DFT results

We ran PBE+D3(BJ) on V2Mo2O11 [R-3m] (-1.5% strain along the [0001] axis, no transverse cell relaxation) and found that its strain-induced change in total energy is 0.479 meV atom⁻¹ and its stress along the uniaxial loading direction (positive for tension) is -0.747 GPa.

We ran r2SCAN+SOC on Sn2GeSi [P-4m2] and found that its volume per atom is 28.0 Å3/atom.

We ran WC on Ba2ZrSnO6 [Fm-3m] (in the Ba2TiSnO6 lattice) and found that its electron effective mass m* is 0.45 m0.

When Pt3Co2Al5 [C2/m] is calculated with PET-OMat-S (machine-learned potential), the ΔH_f is -0.80 eV/atom.

When KCd4P3 [R-3m] (under biaxial strain of +3% in the (0001) plane) is calculated with r2SCAN, the strain-induced change in total energy is 15.08 meV atom⁻¹ and the average of the two in-plane principal stresses (tension taken as positive) is 3.099 GPa.

When ZrHfO4 [P-4m2] is calculated with PBE (remark: doubtful: it includes the strain energy of another functional's geometry), the ΔH_f is -3.41 eV/atom.

When PbZrO3 [Amm2] (+1% biaxial strain in the (001) plane) is calculated with LDA, the orientationally averaged effective hole mass (harmonic average) is 0.553 m0, the strain-induced change in total energy is 2.405 meV atom⁻¹ and the average of the two in-plane principal stresses (tension taken as positive) is 2.708 GPa.

When Na2GdSi4 [Ima2] is calculated with PBE+U, the ΔH_f is -0.07 eV/atom.